Simulation summary

compound	space group	case	theory	E<sub>form</sub> [eV]
MgTiCu<sub>4</sub>	P4/mmm, No. 123	neutral Ti-on-Cu antisite defect (Ti<sub>Cu</sub>) (9-fold site), supercell size: 24 atoms, reference: pure elements	DFT-r2SCAN	0.84
Mg<sub>2</sub>Ga<sub>5</sub>	I4/mmm, No. 139	neutral Ga vacancy defect (Vac<sub>Ga</sub>) (8-fold site), in the magnesium-rich limit, using a cell of 28 atoms	DFT-PBEsol	0.96